When the elementary step *RuCl4 + *AlH2 → *AlH2Cl + *RuCl3 on the Ru(0001) surface is calculated with harmonic transition-state theory on r2SCAN+rVV10//rev-vdW-DF2 (remark: the same calculation in rev-vdW-DF2 missed its lab check on barriers; further bonds break past the saddle), the log₁₀(k1/s⁻¹), forward step, per site with θ = 1 for each adsorbed reactant, T = 200 °C is 8.4, the log₁₀(k1/s⁻¹), forward step, per site with θ = 1 for each adsorbed reactant, T = 300 °C is 9.2, the log₁₀(k1/s⁻¹), forward step, per site with θ = 1 for each adsorbed reactant, T = 400 °C is 9.8 and the log10 of the site-normalized backward rate constant in s⁻¹ at unit coverages, 300 °C is 4.9. We ran ωB97M-V/SMD//B3LYP-D4 on the aqueous reaction Si(NH2)2F-NHSiH3 + HF + CH3COOH (Si–N cleavage, silicon nitride cluster model) (reactants plus 3 explicit H2O, preformed etchant complex conc. 1 M, associative mechanism) (remark: this method missed its lab check) and found that its electronic energy change from the isolated reactants to intermediate 3 (adduct) is -158.1 kJ mol⁻¹, its ΔE_elec(separated reactants → TS4, H transfer) is -155.4 kJ mol⁻¹, its electronic energy of INT4 (adduct) relative to the separated reactants is -168.6 kJ mol⁻¹, its electronic energy of the fifth transition state relative to the separated reactants (H transfer) is -164.3 kJ/mol, its fifth-intermediate (adduct) electronic energy referenced to the reactants at infinite separation is -192.8 kJ mol⁻¹ and its electronic energy of the sixth transition state relative to the separated reactants (Si-N breaks) is -161.6 kJ/mol. We ran r2SCAN on r2SCAN+rVV10 geometries on an O atom (bonded to H and C, and to Ir of the surface; donating an H bond to O) of intact adsorbed acetylacetone (enol) on Ir(111)-(2×2) with 0.25 ML of O in fcc sites (surface coverage 0.98 nm⁻²) (remark: a bond of the surface opens) and found that its ground-state q_Bader(O) is -1.09 e, its final-state Bader charge of O, including the core-hole charge is -0.73 e and its adsorbate's uptake of Bader electrons in response to core ionisation (overstates the charge transfer) is 0.57. When a Si atom (bonded to 3 C at 1.86 to 1.99 Å; 1.8 Å from the defect's centre; 2.4 Å into the 4H-SiC from the interface) at a C vacancy (charge 0; 3.8 Å into the 4H-SiC from the interface) in a stack of 4H-SiC(11-20)/SiO2 interface structure is calculated with HSE06 ΔSCF (remark: atoms' shifts narrowly missed their lab check; one small model of the interface; the frozen core made Si's shifts 12% too large in test molecules), the Si 2p core-level shift (CLS) referenced to the same atom in the defect-free cell is -0.43 eV. We ran PBEsol on monoclinic ZrO2 (P21/c) alloyed with Ti at 6.25% of the metal sites (polar-phase (111) in-plane lattice, ε∥ = +1%, this phase in its lowest-energy epitaxial orientation, single quasirandom Zr30Ti2O64 supercell) (remark: not checked against measurements) and found that its ΔE vs. polar Pca21 film is 11.6 meV per formula unit. We ran optB88-vdW//rev-vdW-DF2 on the reaction AlBrCl2* → AlCl2* + Br* on Al-terminated Al3Ta(110) (remark: the same calculation in rev-vdW-DF2 missed its lab check) and found that its barrier height from the adsorbed reactant to the transition state is 0.47 eV and its apparent activation barrier, referenced to the gas-phase reactant is -1.88 eV. When an O atom (bonded to 2 Ga and 1 Zn; 2.11 Å from the defect) at an O vacancy (charge +2; the missing O was bonded to 3 Ga and 1 Zn; nearest metals Ga at 1.9 Å, Zn at 2.4 Å, Ga at 2.4 Å, Ga at 2.5 Å and Ga at 3.2 Å) in amorphous gallium zinc oxide with an atomic Ga:Zn ratio of 5:1 is calculated with HSE06 on r2SCAN geometries (remark: such values missed their lab check; a learned potential made the glass), the oxygen-17 quadrupolar coupling C_Q is 6.17 MHz. When interstitial Cu in wurtzite GaN [P63mc] (charge +1, no free-carrier scattering, 1e20 defects/cm³, averaged over directions) is calculated with HSE06 (partly with r2SCAN force constants) + T-matrix and Boltzmann transport (remark: the same calculation in r2SCAN missed its lab check on dopants that give free carriers; the defect's scattering is probably a little low), the 300 K lattice thermal conductivity with phonon MFPs boundary-limited to 20 nm is 15.3 W/mK, the 300 K lattice thermal conductivity with phonon MFPs boundary-limited to 100 nm is 31.4 W/mK and the 300 K lattice thermal conductivity with phonon MFPs boundary-limited to 1000 nm is 58.3 W/mK. We ran ωB97X-D3(BJ) on gaseous MoCl3I and found that its permanent dipole moment is 0.36 D. When an isolated neutral Sc–Ru atom pair (lowest state found, a positive value means Ru is the positive end of the dipole) is calculated with scalar-relativistic r2SCAN, the μ(R = 0.6 Å) is -2.57 D, the μ(R = 0.7 Å) is -1.56 D, the μ(R = 0.8 Å) is -0.83 D, the μ(R = 0.9 Å) is -1.13 D, the μ(R = 1 Å) is -2.04 D and the μ(R = 1.1 Å) is -2.99 D. We ran PBE0-D3(BJ)/SMD//B3LYP-D4 with no outer waters and a literature proton hydration energy on the aqueous equilibrium HP2O7³⁻ ⇌ P2O7⁴⁻ + H⁺ (ligand, in any protonation state: pyrophosphate) (remark: the same calculation in ωB97M-V/SMD missed its lab check; the method's mean absolute error on like measurements is 3.8 log units) and found that its acid dissociation exponent at 25 °C is 16.8. We ran ωB97M-V//ωB97X-D3(BJ) on the gas-phase dissociative ionization e⁻ + PMe2(NHtBu) → PMe(NHtBu)⁺ + CH3 + 2 e⁻ (remark: not checked against measurements) and found that its thermochemical threshold at 0 K is 9.07 eV. When C on Si's site next to a vacancy of Si in diamond cubic Si [Fd-3m] (charge -1, spin 1/2, about Cs symmetry, nucleus: Si with 4 Si at 2.35 to 2.36 Å, 3.81 Å from the atom with the most spin, mean of 2 alike) is calculated with HSE06 (remark: the isotropic part lacks core polarization), the eigenvalue of A(²⁹Si) closest to zero is -26.7 MHz, the middle principal silicon-29 HFC value by magnitude is -27.7 MHz and the largest-magnitude principal component of A(²⁹Si) is -41.3 MHz. We ran HSE06 at r2SCAN's lattice on the N-O pair (N_{O}–O_{N}) in sinoite (disilicon dinitride oxide) (q = -2, point group C1) (remark: the structure may be metastable in r2SCAN) and found that its ⟨d(O–Si)⟩ over 2 Si neighbors of the defect O is 1.781 Å. We ran harmonic transition-state theory on r2SCAN+rVV10//rev-vdW-DF2 on CHCHCHCHCCHC* dissociation to CCHCHCHCCHC* + H* at the (111) surface of rhodium (remark: the same calculation in rev-vdW-DF2 missed its lab check on barriers; the slab's lower magnetic state isn't used) and found that its log10 of the forward rate constant in s⁻¹ at 200 °C is 10.4, its log10 of the forward rate constant in s⁻¹ at 300 °C is 10.9, its log10 of the forward rate constant in s⁻¹ at 400 °C is 11.3 and its log10 of the site-normalized backward rate constant in s⁻¹ at unit coverages, 300 °C is 7.5. When an O vacancy (charge +1; the missing O was bonded to 3 In and 1 Zn; nearest metals In at 2.2 Å, In at 2.3 Å, Zn at 2.6 Å, In at 2.6 Å and Ga at 3.3 Å) in amorphous InGaZnO_x (In/Ga/Zn molar ratio 4/1/1) is calculated with HSE06 on r2SCAN geometries (remark: not checked against measurements; a learned potential made the glass; it may ionize in a larger cell; this form is never the stable one in HSE06), the rms width of the whole ESR spectrum from In, Ga and H hyperfine coupling is 258.1 mT, the square root of the second central moment of the full EPR spectrum due to In, Ga and H hyperfine interactions without the nucleus contributing most is 88.2 mT and the effective fraction of the ~170-atom cell over which the spin is delocalised (participation ratio) is 0.073. We ran a collision-limit estimate on ωB97M(2)//PBE0-D3(BJ) on the gas-phase reaction In(tfac) → In + tfac (tfac: trifluoroacetylacetonato) (remark: not checked against measurements; spin-orbit coupling is treated only roughly) and found that its upper-bound log10 k(p→∞) at 200 °C, with k in s⁻¹ is -26.5, its upper-bound log10 k(p→∞) at 300 °C, with k in s⁻¹ is -18.9 and its upper-bound log10 k(p→∞) at 400 °C, with k in s⁻¹ is -13.6. When Y2MgCu2 [P4/mbm] (r2SCAN structure) is calculated with r2SCAN + SOC, the ballistic conductance per unit area across the (001) plane is 0.594 ×10¹⁵ S/m², the ballistic conductance per unit area across the (100) plane is 0.598 ×10¹⁵ S/m², the ballistic conductance per unit area across the (110) plane is 0.587 ×10¹⁵ S/m², the ballistic conductance per unit area across the (101) plane is 0.645 ×10¹⁵ S/m² and the ballistic conductance per unit area across the (111) plane is 0.650 ×10¹⁵ S/m². We ran optB88-vdW//r2SCAN+rVV10 on the reaction O-H* + TiBr4 → O-TiBr3* + HBr at a full inhibitor layer of (dimethylamino)trimethylsilane (bound by SiMe3(NMe2) + H* → SiC3H9* + C2H7N; 0.7 per nm²) on amorphous SiO2 with a methylated surface, used as a model of SiOCH, having 2.8 Si-CH3 and 1.4 OH per square nanometer (simulation cell cross-section 1.45 nm²) (remark: not checked against measurements; one patch of a glass that a learned potential made; the slab may have a lower form) and found that its transition-state energy relative to the separated reactants is 0.35 eV, its activation barrier from the adsorbed state is 1.04 eV, its TS energy on the inhibited surface relative to that on the uninhibited surface, each at its best site is 0.51 eV, its reaction energy to the adsorbed products, relative to the separated reactants is -0.19 eV and its overall energy change of reaction from isolated reactants to isolated products is 0.31 eV. When a Ge3≡Ge• dangling bond near the GeO2/Ge(001) interface (0.9 Å into the Ge from interface 1, total charge 0, reaction: Ge• + HF → Ge-F + H) is calculated with r2SCAN + harmonic transition-state theory (remark: one path at one site in one model; a route with other bond changes is lower; may include a change elsewhere in the stack; only H's modes are counted; no tunnelling; not checked against measurements), the KIE (kH/kD) of the forward reaction at 125 °C is 6.5 and the KIE (kH/kD) of the forward reaction at 400 °C is 2.8. When the reaction Si-CH3 + HCl → Si-Cl + CH4 of one molecule with one Si-CH3 bond in amorphous carbon-doped silicon oxide (SiCOH) with a methyl/Si molar ratio of one third (represented by Si30C10O55H30) (attack on Si bonded to 3 O and 1 C, cleaving one typical 1.83 Å bond to C that carries 3 H and 1 Si, at 110°, 110° and 112° to that bond) is calculated with r2SCAN on r2SCAN+rVV10 geometries (remark: the same calculation in r2SCAN+rVV10 missed its lab check on reaction energies; the glass is a bond-switching model), the reaction energy (relative to the gas-phase molecule and pristine glass, by-product in the gas phase, negative if exothermic) is -0.99 eV. We ran r2SCAN on Cu migration by the vacancy mechanism in CoSi2 [Fm-3m] (on Co's site, paired with a vacancy of Co) (remark: not checked against measurements; an upper bound; activation energies built on it missed their lab check) and found that its Em (3D) is 2.70 eV and its E_saddle,max (solute hops) − E_min (solute–vacancy pair) is 1.42 eV. When a Hf atom (bonded to 4 Cl, and to 2 Si and 2 Ti of the surface) of intact adsorbed HfCl4 on bare C54-TiSi2(001) (coverage 0.64 per nm²) is calculated with PBEsol ΔSCF on r2SCAN+rVV10 geometries (remark: its lab check passed, but had no case like this; the thin slab distorts; the surface is metastable, as it has a lower form; partly dissociated, with a bond stretched by over 18%; its calibration, in a metal, may not carry over; less sure for a transition metal in a compound), the Hf 4f7/2 core-level binding energy (CLBE, Fermi-level reference, aligned to one measured peak) is 15.10 eV. When the reaction C2H3O2* + H2 → AcOH + H* at a full inhibitor layer of acetic acid (bound by AcOH + OH* → C2H3O2* + H2O; 5.7 per nm²) on wurtzite CoO(0001) with 5.7 bridging OH per nm² (a model of cobalt's native oxide) (1.40 nm² cell) is calculated with r2SCAN+rVV10 (remark: this method missed its lab check on layers' densities and losses; a higher saddle may lie on the way; the saddle may be that of another motion; the top comes before the co-reactant splits), the activation barrier from the adsorbed state is 0.89 eV and the transition-state energy relative to the separated reactants is 0.81 eV. We ran HSE06 on Na at the Ge position (Na_{Ge}) in α-germanium monoselenide [Pnma] (using elemental reference phases for the atomic chemical potentials) (remark: not checked against measurements) and found that its formation energy (EF = Eg/2) is -1.61 eV, its favoured charge state with the Fermi energy at the middle of the band gap is -1 e and its formation energy in the -1 charge state with the Fermi level at the valence band maximum is -0.93 eV. When tetragonal P42/nmc ZrO2 with Nd substituting 18.8% of the cation sites and charge-compensating vacancies on 4.69% of the O sites (relaxed lattice parameters and positions (zero stress), one Zr26Nd6O61 SQS, no configurational averaging) is calculated with r2SCAN+rVV10 (remark: this method missed its lab check; the tetragonal cell is distorted, and is tetragonal only on average; nearer to cubic than to tetragonal), the energy relative to the m-phase is -98.3 meV per formula unit. We ran r2SCAN+rVV10 on WF6 on clean monoclinic ZrO2(-111) (adsorbed as the whole molecule, 0.75 per square nanometre) (remark: not checked against measurements; at best metastable, as a reacted form is lower in r2SCAN+rVV10) and found that its adsorption energy (negative if bound) is -2.63 eV. When the gas-phase reaction TaBr5 → TaBr4 + Br is calculated with a collision-limit estimate on ωB97M(2)//PBE0-D3(BJ) with Lindemann falloff (remark: not checked against measurements), the log k upper limit (base 10, k in s⁻¹) at 300 °C and 100 Pa N2 is -8.0. When the gas-phase reaction SnF4(AsH3) → SnF4 + AsH3 is calculated with PBE0-D3(BJ), the length of the Sn-As bond to the dissociating ligand before dissociation is 2.819 Å, the summed Wiberg-Mayer bond order to the departing ligand is 0.42, the k_rel (relaxed force constant) of the bond undergoing dissociation is 46 N/m, the Q_Bader(L), L = leaving ligand, reactant geometry is 0.23 e and the De (frozen fragment geometries) is 89 kJ mol⁻¹. We ran LAK with a full core hole on r2SCAN geometries on an O atom (of a hydroxyl; neighbours Ga at 1.96 Å (which has 5 O), In at 2.37 Å (5 O), In at 2.40 Å (6 O); H at 0.976 Å; 0.98 Å from the defect) at interstitial H (charge +1; as a hydroxyl; nearest metals Ga at 2.4 Å, In at 2.6 Å, In at 2.7 Å, In at 3.0 Å and Ga at 3.3 Å) in amorphous InGaZnO_x (In/Ga/Zn molar ratio 2/2/1) (1 eV broadening, energies calibrated against the measured ZnO peak) (remark: such values missed their lab check; a learned potential made the glass; includes a lasting rearrangement of the glass) and found that its E_onset (O K-edge, σ = 0.25 Mb) is 533.61 eV, its spectral centroid Ec of the oxygen K-edge absorption in the range 528 to 548 eV is 539.31 eV, its 1st peak energy in O K-XANES (of 3 peaks) is 536.4 eV, its photon energy of O K-edge absorption peak 2 of 3 is 540.4 eV and its E_peak (O K-edge absorption, peak 3 of 3) is 546.2 eV. We ran ωB97M-V/SMD//B3LYP-D4 with no outer waters on [Ni(SO4)(H2O)5] (solvent: water) (octahedral, triplet, ligand bound by 1 sulfuryl O; ligand, in any protonation state: sulfate) and found that its orbital energy of the HOMO is -9.886 eV, its LUMO energy (may be a diffuse state) is 0.527 eV, its implicit-solvent free energy of solvation is -339.6 kJ mol⁻¹ and its magnitude of the dipole moment is 27.33 D. We ran r2SCAN+rVV10 on SiH(NMe2)3 adsorbed on bare Ge(100), with buckled dimers (p(2×2)) (adsorbed as the whole molecule, 0.78 per square nanometre) and found that its shortest N(adsorbate)-Ge(surface) bond length is 2.19 Å, its largest Δd(Si-N) on adsorption is 0.098 Å, its largest Δd(C-N) on adsorption is 0.046 Å and its largest Δd(Si-H) on adsorption is -0.024 Å.